- wurtzite BP, under biaxial strain of +2% in the (0001) plane: HSE06@PBE computed energy gap 1.86 eV; vs expt.: unstrained BP (zinc blende, F-43m): band gap = 2.0 eV
- CsZr2P2 [I4/mmm, tetragonal]: PBE density of electronic states g(E) within roughly 0.2 eV on either side of the Fermi level 0.512 states/eV per atom
- RuCo2Ni [P4/mmm, tetragonal]: PBEsol (remark: not the ground state) average volume per atom 11.1 Å³ per atom
- In2Ga2AlP5 [Cm, monoclinic], under biaxial strain of -2% in the (010) plane: PBEsol directionally averaged hole effective mass (harmonic mean) 0.241 m₀, strain energy Es 9.048 meV atom⁻¹, average in-plane normal stress (+ tensile, − compressive) -3.246 GPa
- GaInSb2 [P3m1], -2% biaxial strain in the (0001) plane: LDA average volume per atom 29.8 Å³ per atom
- SnAl2 [Immm]: PBE average volume per atom 20.8 Å³ per atom
- Hg2CdSeTe2 [I-4m2]: Stillinger-Weber (force field) lowest zone-centre optic mode frequency (negative when imaginary) 50.53 cm^-1
- PbSbAsO6 [P312, trigonal], under biaxial strain of +2% in the (0001) plane: PBE strain energy Es 9.375 meV atom⁻¹, average in-plane normal stress (+ tensile, − compressive) 5.383 GPa
- TiWSi4 [Cmmm, orthorhombic]: MACE-MPA-0 (machine-learned potential) lowest zone-centre optic mode frequency (negative when imaginary) 136.6 cm^-1
- PNbS4 [I-4, tetragonal]: SevenNet-l3i5 (machine-learned potential) (remark: without LO-TO splitting) highest phonon wavenumber at q = 0 (without LO–TO splitting) 391 cm^-1
- HfTi2SnS8 [C2/m, monoclinic]: PBE a 12.46 angstrom, b 6.992 angstrom, lattice parameter c 7.442 angstrom, density ρ 4.068 g/cm^3, ⟨dNN⟩ 2.473 angstrom, lattice parameter β (conventional cell) 125.1 degrees
- Hf2TiVO8 [Pm, monoclinic]: PBEsol formation energy -2.98 eV per atom